Simulation summary

LiFeO2 (Pna21) by HSE06 hybrid DFT => volume 11 Å³ per atom
Cu1 Rh1 Sb2 Zn2 (I-42d) by r2SCAN+rVV10 => density 8.17 g/cm³, energy above competing phases 106 meV/atom, cohesive energy 3.35 eV/atom, states at Fermi level 0.38 per eV per atom